DFT results

reactant complex of the gas-phase ligand exchange SiH(N(CH3)2)3 + Zn(C2H5)2 → SiH(CH2CH3)(N(CH3)2)2 + Zn(N(CH3)2)(C2H5), total electron spin 0 by ωB97X-D3(BJ) → Si-N bond length (bond that breaks during the reaction) 1.74 Å, Mayer bond order (MBO) of the Si–N bond cleaved during the reaction 1.01, Zn-C bond length (bond that breaks during the reaction) 1.99 Å, Mayer bond order (MBO) of the Zn–C bond cleaved during the reaction 0.97, silicon–carbon distance for the bond that the reaction forms 3.65 Å, MBO(Si–C) for the bond formed during the reaction 0.03
the fourth transition state in the aqueous cleavage of the Si-N bond of Si(NH2)2(OH)-NHSiH3 (a cluster model of silicon nitride) by H3PO4, no further explicit waters, etchant at 1 mol/L, associative path; at this point: Si-N breaks by B3LYP-D4/C-PCM → Si-N bond distance (bond to the leaving group) 2.967 Å, magnitude of the unstable-mode frequency 109 1/cm
second transition structure in the aqueous cleavage of the Si-N bond of Si(CH₃)₂(NH₂)-NHSiH₃ (a cluster model of SiCN) by HF₂⁻ in the presence of NH₄⁺, 3 further explicit waters, etchant at 1 mol/L, its parts already together, associative path; at this point: H transfer by B3LYP-D4/C-PCM → Si-N bond distance (bond to the leaving group) 1.825 Å, magnitude of the unstable-mode frequency 1026 1/cm
the transition state in the aqueous cleavage of the Si-N bond of Si(CH3)3-NHSiH3 (a cluster model of SiCN) by H3PO4 with H3O⁺, 3 further explicit waters, etchant at 1 mol/L, its parts already together, direct path with no adduct; at this point: Si-O forms, Si-N breaks and H transfer by B3LYP-D4/C-PCM → Si-N bond distance (bond to the leaving group) 2.528 Å, magnitude of the unstable-mode frequency 64 1/cm, incipient Si–O bond length 1.844 Å, angle of the bond being formed to the leaving-group bond 178 °
second intermediate species in hydrolytic Si–N bond scission aided by H₃PO₄ in Si(OH)₃-NHSi(NH₂)₃ (a molecular model of silicon nitride) in aqueous medium, 3 further explicit waters, etchant at 1 mol/L, associative path; at this point: adduct by B3LYP-D4/C-PCM → Si-N bond distance (bond to the leaving group) 1.753 Å
second transition state for cleavage of the Si-N bond in the silicon nitride cluster model Si(NH₂)₃-NH₂ by aqueous HF₂⁻, no further explicit waters, etchant at 1 mol/L, associative path; at this point: Si-N breaks by B3LYP-D4/C-PCM → Si-N bond distance (bond to the leaving group) 2.664 Å, magnitude of the unstable-mode frequency 121 1/cm
second intermediate in the aqueous cleavage of the Si-N bond of Si(NH2)3-NH2 (a cluster model of silicon nitride) by HF2⁻ with NH4⁺, 3 further explicit waters, etchant at 1 mol/L, its parts already together, associative path; at this point: adduct by B3LYP-D4/C-PCM → Si-N bond distance (bond to the leaving group) 1.734 Å, angle subtended at the central atom by the added group and the leaving group 92 °
transition state of the first step of aqueous silicon–nitrogen bond cleavage by OH⁻ in the silicon nitride model compound Si(NH₂)₂(OH)–NHSiH₃, 4 further explicit waters, etchant at 1 mol/L, associative path; at this point: Si-O forms by B3LYP-D4/C-PCM → Si-N bond distance (bond to the leaving group) 1.723 Å, magnitude of the unstable-mode frequency 82 1/cm, incipient Si–O bond length 2.793 Å, angle of the bond being formed to the leaving-group bond 76 °
third transition state in the aqueous cleavage of the Si-N bond of Si(CH2SiH3)(OH)2-NHSiH3 (a cluster model of SiCN) by F⁻ with NH4⁺, 3 further explicit waters, etchant at 1 mol/L, its parts already together, associative path; at this point: H transfer by B3LYP-D4/C-PCM → Si-N bond distance (bond to the leaving group) 2.113 Å, magnitude of the unstable-mode frequency 780 1/cm
the second transition state in the aqueous cleavage of the Si-N bond of SiF3-NHSiH3 (a cluster model of silicon nitride) by OH⁻, 6 further explicit waters, etchant at 1 mol/L, associative path; at this point: Si-O forms by B3LYP-D4/C-PCM → Si-N bond distance (bond to the leaving group) 1.778 Å, magnitude of the unstable-mode frequency 58 1/cm, incipient Si–O bond length 2.776 Å, angle of the bond being formed to the leaving-group bond 88 °
first transition state for breaking the Si-N bond between Si(OH)₃ and NHSiH₃ in a SiN cluster model by F⁻ in aqueous solution, 2 further explicit waters, etchant at 1 mol/L, associative path; at this point: Si-F forms by B3LYP-D4/C-PCM → Si-N bond distance (bond to the leaving group) 1.715 Å, magnitude of the unstable-mode frequency 119 1/cm, incipient Si–F bond length 2.232 Å, angle of the bond being formed to the leaving-group bond 80 °
gas-phase reaction Hf(MeCp)2(CH3)2 + cyclo[NHSiH2NHSiH2] → Hf(NHSiH2NHSiH2CH3)(MeCp)2(CH3), second reactant: a molecular model of a silazane ring of two Si; surface modeled: silicon nitride by ωB97X-D3(BJ) (remark: a structure keeps a stray imaginary mode) → second reactant's reacting Si–N bond length 1.73 Å, Mayer's bond order for the reacting silicon-nitrogen bond in the second-listed reactant 1.05, net atomic charge of the reacting Si in reactant 2 by Hirshfeld partitioning 0.42 e
intermediate in the aqueous cleavage of the Si-N bond of Si(OH)3-NHSiH3 (a cluster model of silicon nitride) by acid hydrolysis with H3O⁺, 1 further explicit water, etchant at 1 mol/L, associative path; at this point: adduct by B3LYP-D4/C-PCM → Si-N bond distance (bond to the leaving group) 1.917 Å
third transition state in the aqueous cleavage of the Si-N bond of Si(NHSiH3)F2-NHSiH3 (a cluster model of silicon nitride) by F⁻ with NH4⁺, 3 further explicit waters, etchant at 1 mol/L, its parts already together, associative path; at this point: Si-O forms by B3LYP-D4/C-PCM → Si-N bond distance (bond to the leaving group) 1.917 Å, magnitude of the unstable-mode frequency 66 1/cm, incipient Si–O bond length 2.715 Å, angle of the bond being formed to the leaving-group bond 72 °
third transition state in the aqueous cleavage of the Si-N bond of Si(NHSiH3)F2-NHSiH3 (a cluster model of silicon nitride) by HO2⁻ (keeping its O-O bond), 3 further explicit waters, etchant at 1 mol/L, associative path; at this point: Si-N breaks by B3LYP-D4/C-PCM → Si-N bond distance (bond to the leaving group) 2.476 Å, magnitude of the unstable-mode frequency 150 1/cm
the first transition state in the aqueous cleavage of the Si-N bond of Si(CH3)3-NHSiH3 (a cluster model of SiCN) by OH⁻ with N(CH3)4⁺, 3 further explicit waters, etchant at 1 mol/L, its parts already together, associative path; at this point: Si-O forms by B3LYP-D4/C-PCM → Si-N bond distance (bond to the leaving group) 1.876 Å, magnitude of the unstable-mode frequency 66 1/cm, incipient Si–O bond length 2.207 Å, angle of the bond being formed to the leaving-group bond 175 °
intermediate 3 for water attack on the Si–N bond of Si(NH₂)₃–NH₂ (model cluster for SiNₓ) with H₃PO₄ assistance, in water, 3 further explicit waters, etchant at 1 mol/L, associative path; at this point: adduct by B3LYP-D4/C-PCM → Si-N bond distance (bond to the leaving group) 1.707 Å, angle subtended at the central atom by the added group and the leaving group 118 °
first transition state for Si-N bond cleavage by F⁻ in the SiCN cluster model Si(OH)₃-N(CH₃)SiH₃ in water, 3 further explicit waters, etchant at 1 mol/L, associative path; at this point: Si-F forms by B3LYP-D4/C-PCM → Si-N bond distance (bond to the leaving group) 1.733 Å, magnitude of the unstable-mode frequency 120 1/cm, incipient Si–F bond length 2.147 Å, angle of the bond being formed to the leaving-group bond 78 °
transition state of the first step of aqueous silicon–nitrogen bond cleavage by OH⁻ in the silicon nitride model compound Si(OH)₃–NHSiH₃, 2 further explicit waters, etchant at 1 mol/L, associative path; at this point: Si-O forms by B3LYP-D4/C-PCM → Si-N bond distance (bond to the leaving group) 1.722 Å, magnitude of the unstable-mode frequency 181 1/cm, incipient Si–O bond length 2.418 Å, angle of the bond being formed to the leaving-group bond 83 °
the fourth intermediate in the aqueous cleavage of the Si-N bond of Si(NH2)2(OH)-NH2 (a cluster model of silicon nitride) by H3PO4 with H3O⁺, 3 further explicit waters, etchant at 1 mol/L, its parts already together, associative path; at this point: adduct by B3LYP-D4/C-PCM → Si-N bond distance (bond to the leaving group) 1.952 Å
transition state no. 3 for the aqueous hydrolysis of the Si-N bond in the SiCN cluster model SiF₃-N(CH₃)₂ by H2O, 3 further explicit waters, in pure water, associative path; at this point: 2 H transfers by B3LYP-D4/C-PCM → Si-N bond distance (bond to the leaving group) 1.775 Å, magnitude of the unstable-mode frequency 681 1/cm
first intermediate on the Si–N cleavage pathway for OH⁻ attack on the SiN_x model cluster Si(NH₂)₃-NH₂ in water, 4 further explicit waters, etchant at 1 mol/L, associative path; at this point: adduct by B3LYP-D4/C-PCM → Si-N bond distance (bond to the leaving group) 1.879 Å, d(Si–O) of the new bond 1.836 Å, angle subtended at the central atom by the added group and the leaving group 176 °